Relaxed structures from a DFT study of Rh(hfac)(CO)2 adsorbed on Rh(211) precovered with 4.5 Si per nm²

They can include metastable forms and reference structures, such as a clean host or a free molecule. Learned potentials proposed many of the starting structures, and made any amorphous part.

A slab (C7F6HO4Rh121Si8), relaxed in rev-vdW-DF2 with the first 60 atoms held:
147
Lattice="13.4753 0 0 -2.6951 13.2031 0 0 0 25" pbc="T T F"
Rh 6.738 0 6
Rh -0.27 1.32 6
Rh 6.199 2.641 6
Rh -0.808 3.961 6
Rh 5.66 5.281 6
Rh -1.347 6.601 6
Rh 5.121 7.922 6
Rh -1.887 9.242 6
Rh 4.582 10.562 6
Rh -2.426 11.883 6
Rh 2.156 0.44 6.778
Rh 8.624 1.76 6.778
Rh 1.617 3.081 6.778
Rh 8.085 4.401 6.778
Rh 1.078 5.721 6.778
Rh 7.546 7.042 6.778
Rh 0.539 8.362 6.778
Rh 7.007 9.682 6.778
Rh 0 11.002 6.778
Rh 6.468 12.323 6.778
Rh 11.05 0.88 7.556
Rh 4.043 2.2 7.556
Rh 10.511 3.521 7.556
Rh 3.504 4.841 7.556
Rh 9.972 6.161 7.556
Rh 2.965 7.482 7.556
Rh 9.433 8.802 7.556
Rh 2.426 10.122 7.556
Rh 8.894 11.443 7.556
Rh 1.887 12.763 7.556
Rh 0 0 8.334
Rh 6.468 1.32 8.334
Rh -0.539 2.641 8.334
Rh 5.929 3.961 8.334
Rh -1.078 5.281 8.334
Rh 5.39 6.601 8.334
Rh -1.617 7.922 8.334
Rh 4.851 9.242 8.334
Rh -2.156 10.562 8.334
Rh 4.312 11.883 8.334
Rh 8.894 0.44 9.112
Rh 1.887 1.76 9.112
Rh 8.355 3.081 9.112
Rh 1.347 4.401 9.112
Rh 7.816 5.721 9.112
Rh 0.808 7.042 9.112
Rh 7.277 8.362 9.112
Rh 0.27 9.682 9.112
Rh 6.738 11.002 9.112
Rh -0.269 12.323 9.112
Rh 4.312 0.88 9.89
Rh 10.78 2.2 9.89
Rh 3.773 3.521 9.89
Rh 10.241 4.841 9.89
Rh 3.234 6.161 9.89
Rh 9.702 7.482 9.89
Rh 2.695 8.802 9.89
Rh 9.163 10.122 9.89
Rh 2.156 11.443 9.89
Rh 8.624 12.763 9.89
Rh 13.188 1.319 10.627
Rh 6.19 2.627 10.595
Rh 12.653 3.944 10.604
Rh 5.644 5.279 10.576
Rh 12.12 6.593 10.625
Rh 5.105 7.926 10.589
Rh 11.573 9.242 10.624
Rh 4.568 10.569 10.605
Rh 11.033 11.873 10.621
Rh 4.027 13.2 10.574
Rh 8.607 1.763 11.413
Rh 1.595 3.055 11.442
Rh 8.064 4.398 11.442
Rh 1.05 5.708 11.427
Rh 7.521 7.038 11.449
Rh 6.45 12.312 11.431
Rh 2.128 0.42 11.466
Rh 0.511 8.357 11.457
Rh 6.992 9.677 11.453
Rh -0.037 10.994 11.454
Rh 11.044 0.892 12.177
Rh 4.013 2.206 12.186
Rh 10.505 3.532 12.187
Rh 3.491 4.838 12.194
Rh 9.956 6.157 12.196
Rh 2.925 7.484 12.225
Rh 9.419 8.782 12.204
Rh 2.402 10.124 12.223
Rh 8.88 11.427 12.193
Rh 1.89 12.768 12.168
Rh 6.463 1.284 12.917
Rh 5.928 3.952 12.904
Rh 5.391 6.594 12.903
Rh 4.832 9.245 12.925
Rh 4.29 11.929 12.924
Rh 0.022 0.009 13.026
Rh -0.509 2.674 13.015
Rh -1.054 5.228 12.976
Rh -1.597 7.92 13.027
Rh -2.128 10.552 13.059
Rh 8.843 0.461 13.72
Rh 1.402 4.388 13.736
Rh 0.77 6.955 13.816
Rh -0.21 12.316 13.762
Rh 8.25 3.043 13.86
Rh 7.75 5.689 13.873
Rh 7.187 8.331 13.87
Rh 0.339 9.619 13.943
Rh 6.609 10.996 13.872
Rh 1.889 1.758 14.002
Rh 4.347 0.943 14.513
Rh 10.707 2.205 14.452
Rh 3.888 3.564 14.538
Rh 10.205 4.798 14.467
Rh 3.34 6.167 14.535
Rh 9.056 10.095 14.537
Rh 2.216 11.517 14.527
Rh 8.49 12.784 14.45
Rh 9.686 7.43 14.553
Rh 2.908 8.838 14.685
Si 6.126 2.512 14.908
Si 5.592 5.252 14.948
Si 11.95 6.395 14.935
Si 5.073 7.896 14.944
Si 4.442 10.707 14.923
Si 10.557 11.842 14.928
Si 12.879 1.351 14.957
Si 11.199 9.14 15.039
C 0.633 9.244 15.848
O 0.49 12.214 15.93
C 1.993 1.186 16.074
C 3.241 0.361 16.226
Rh -0.842 10.412 16.317
C 0.592 0.664 16.424
O -2.252 12.435 16.372
O 1.494 8.693 16.501
H 2.138 2.157 16.569
F 5.327 0.087 17.392
C 4.063 0.567 17.508
C 0.101 1.101 17.808
F 4.147 1.874 17.855
F 0.144 2.458 17.902
F 12.296 0.716 18.011
C -1.34 9.805 18.023
F 0.802 13.108 18.549
F 0.842 0.596 18.817
O -1.627 9.307 19.02

A slab (C7F6HO4Rh121Si8), relaxed in rev-vdW-DF2 with the first 60 atoms held:
147
Lattice="13.4753 0 0 -2.6951 13.2031 0 0 0 25" pbc="T T F"
Rh 6.738 0 6
Rh -0.27 1.32 6
Rh 6.199 2.641 6
Rh -0.808 3.961 6
Rh 5.66 5.281 6
Rh -1.347 6.601 6
Rh 5.121 7.922 6
Rh -1.887 9.242 6
Rh 4.582 10.562 6
Rh -2.426 11.883 6
Rh 2.156 0.44 6.778
Rh 8.624 1.76 6.778
Rh 1.617 3.081 6.778
Rh 8.085 4.401 6.778
Rh 1.078 5.721 6.778
Rh 7.546 7.042 6.778
Rh 0.539 8.362 6.778
Rh 7.007 9.682 6.778
Rh 0 11.002 6.778
Rh 6.468 12.323 6.778
Rh 11.05 0.88 7.556
Rh 4.043 2.2 7.556
Rh 10.511 3.521 7.556
Rh 3.504 4.841 7.556
Rh 9.972 6.161 7.556
Rh 2.965 7.482 7.556
Rh 9.433 8.802 7.556
Rh 2.426 10.122 7.556
Rh 8.894 11.443 7.556
Rh 1.887 12.763 7.556
Rh 0 0 8.334
Rh 6.468 1.32 8.334
Rh -0.539 2.641 8.334
Rh 5.929 3.961 8.334
Rh -1.078 5.281 8.334
Rh 5.39 6.601 8.334
Rh -1.617 7.922 8.334
Rh 4.851 9.242 8.334
Rh -2.156 10.562 8.334
Rh 4.312 11.883 8.334
Rh 8.894 0.44 9.112
Rh 1.887 1.76 9.112
Rh 8.355 3.081 9.112
Rh 1.347 4.401 9.112
Rh 7.816 5.721 9.112
Rh 0.808 7.042 9.112
Rh 7.277 8.362 9.112
Rh 0.27 9.682 9.112
Rh 6.738 11.002 9.112
Rh -0.269 12.323 9.112
Rh 4.312 0.88 9.89
Rh 10.78 2.2 9.89
Rh 3.773 3.521 9.89
Rh 10.241 4.841 9.89
Rh 3.234 6.161 9.89
Rh 9.702 7.482 9.89
Rh 2.695 8.802 9.89
Rh 9.163 10.122 9.89
Rh 2.156 11.443 9.89
Rh 8.624 12.763 9.89
Rh 6.715 0.006 10.592
Rh 13.182 1.334 10.603
Rh 6.185 2.635 10.618
Rh 12.646 3.959 10.581
Rh 5.638 5.265 10.618
Rh 12.12 6.588 10.609
Rh 5.111 7.91 10.605
Rh 11.578 9.233 10.585
Rh 4.569 10.578 10.599
Rh 11.032 11.884 10.577
Rh 8.596 1.768 11.424
Rh 1.594 3.074 11.438
Rh 8.056 4.411 11.433
Rh 1.061 5.719 11.435
Rh 0.529 8.355 11.445
Rh 6.98 9.681 11.442
Rh -0.035 10.996 11.443
Rh 6.44 12.323 11.439
Rh 2.126 0.435 11.451
Rh 7.523 7.037 11.454
Rh 11.027 0.893 12.212
Rh 4.027 2.192 12.194
Rh 10.5 3.528 12.195
Rh 3.503 4.843 12.208
Rh 9.96 6.149 12.231
Rh 2.947 7.48 12.212
Rh 9.404 8.788 12.22
Rh 2.406 10.109 12.192
Rh 8.855 11.439 12.212
Rh 1.871 12.746 12.174
Rh 13.457 0.009 12.909
Rh 12.922 2.691 12.945
Rh -1.065 5.239 12.947
Rh -1.613 7.914 12.926
Rh 4.857 9.266 12.941
Rh 11.301 10.55 12.899
Rh 6.489 1.277 12.996
Rh 5.958 3.958 13.037
Rh 5.419 6.584 12.994
Rh 4.302 11.926 12.958
Rh 8.353 3.081 13.709
Rh 1.359 4.403 13.737
Rh 8.915 0.458 13.758
Rh 7.209 8.407 13.815
Rh 1.772 1.751 13.896
Rh 7.866 5.804 13.925
Rh 0.758 7.002 13.859
Rh 0.223 9.664 13.864
Rh 6.672 11.028 13.866
Rh -0.396 12.28 13.884
Rh 4.18 0.81 14.423
Rh 3.761 3.462 14.544
Rh 2.742 8.832 14.538
Rh 9.234 10.167 14.535
Rh 2.118 11.445 14.453
Rh 8.701 12.791 14.543
Rh 10.775 2.208 14.594
Rh 10.295 4.804 14.552
Rh 3.278 6.171 14.572
Rh 9.93 7.56 14.682
Si 13.036 1.412 14.899
Si 5.871 2.34 14.94
Si 12.073 6.445 14.911
Si 4.969 7.939 14.939
Si 11.559 9.27 14.938
Si 4.387 10.657 14.915
Si 10.924 11.886 14.946
Si 5.36 5.148 15.057
C 8.017 6.355 15.828
Rh 7.27 4.657 16.308
O 6.796 2.399 16.414
O 9.488 4.052 16.36
C 9.993 2.787 16.52
O 8.573 7.238 16.451
C 7.748 1.505 16.849
C 9.098 1.661 16.849
F 3.282 13.124 17.078
F 12.082 3.761 17.235
H 9.627 0.816 17.296
C 7.131 0.368 17.638
C 11.119 2.877 17.579
F 11.727 1.683 17.82
F 5.27 12.515 17.763
C 6.627 5.024 18.045
F 10.602 3.296 18.764
F 6.809 0.785 18.892
O 6.196 5.375 19.052
